Calculated properties

Experiment gives SnSe (SOL-B) a formation enthalpy of -22.6 kcal/mol (298 K). We ran HSE06 hybrid DFT on hexagonal tin selenide in P6$_{3}$mc (remark: doubtful: it includes the strain energy of another functional's geometry) and found that its ΔH$_{f}$ is -0.38 eV/atom.
When V3Cr2W7 in Immm (+1.2% biaxial strain in the (100) plane) is calculated with HSE12s, the atomic volume is 14.4 Å³/atom.
When cubic perovskite BaNbO$_{3}$ is calculated with PBEsol+DMFT, the maximum PM-phase persistent d-shell moment is 0.202 μ_B, the largest instantaneous d-electron local moment is 1.488 μ_B and the QP mass enhancement is 1.254.
We ran rVV10 on triclinic BiSe$_{2}$S$_{3}$F in P1 and found that its ΔH$_{f}$ is -0.48 eV/atom.